Computed values

InGaZnO4 (P2/m), vacancy of Ga next to interstitial H, with its cations ordered, net spin 1 μB at charge -1 and 0 μB at charge -2 by HSE06 + one-dimensional multiphonon theory (remark: one charge is never the lowest (negative U); the carrier changes its orbital on the way; from an extrapolated curve; near or past the s-wave limit, so it only shows fast capture; depends on where the coupling is taken; such values missed their lab check badly, and real capture can be far faster) => direct multiphonon hole capture cross-section at 300 K, charge state -2 6.1e-14 cm², direct multiphonon hole capture cross-section at 150 K, charge state -2 7.2e-14 cm², direct multiphonon hole capture cross-section at 450 K, charge state -2 6.3e-14 cm², Cp (300 K, direct multiphonon capture, defect charge q = -2 before capture) 5e-07 cm³/s, Ea of the hole-capture cross-section σp(T) around 300 K (initial charge state q = -2) 0.00 eV
amorphous Si3N4 with 4.3 NH2 and 4.3 NH per 100 Å² of surface, Mo(CO)6 adsorbed on a full inhibitor layer of methanesulfonic acid (bound by MeSO3H + NH2* → CH3SO3* + NH3; 3.4 per nm²), 1.16 nm² surface unit cell by transition-state theory on ωB97M-V//r2SCAN+rVV10 (remark: not checked against measurements; one patch of a glass that a learned potential made; the slab has a lower form; with estimated vibrations) => Ea(molecular desorption, 250 °C) in the Arrhenius rate law 0.62 eV, lg(k_des/s⁻¹), molecular desorption, T = 150 °C 9.0, lg(k_des/s⁻¹), molecular desorption, T = 250 °C 10.5, lg(k_des/s⁻¹), molecular desorption, T = 350 °C 11.4
loss of one H atom from adsorbed CH2OH to the W(110) surface, leaving CHOH* and H* by optB88-vdW//rev-vdW-DF2 (remark: not checked against measurements) => surface reaction energy ΔE, each adsorbate in its own cell -0.27 eV
single N-for-O substitution in an amorphous oxide with cation composition In:Ga:Zn = 1:1:2, where the host O had bonds of 1.90, 2.08, 2.09 and 2.25 Å to Ga, Zn, In and Zn, respectively by r2SCAN (remark: a learned potential made the glass; not checked against measurements, and a related check on crystals missed; one site in one model) => O-vacancy filling reaction energy vs. ½N2 (q_empty = 0, q_filled = -1, EF at CBM, favorable below zero) 0.13 eV, O-vacancy filling reaction energy vs. ½N2 (q_empty = +2, q_filled = -1, EF at CBM, favorable below zero) 0.37 eV